formula	system	method	remark	energy of formation for charge state +2 [eV]
self-trapped holes (peroxide, charge state +2) in amorphous In-Zn-O (In:Zn = 1:1)	on atoms within a few Å of an O site at the top of the valence band, originally bonded to Zn at 2.00 Å, In at 2.09 Å, Zn at 2.09 Å, In at 2.17 Å, Fermi level at the conduction band minimum, against the perfect film	HISS	a learned potential made the glass; not checked against measurements, and a related check on crystals missed; one site in one model	2.59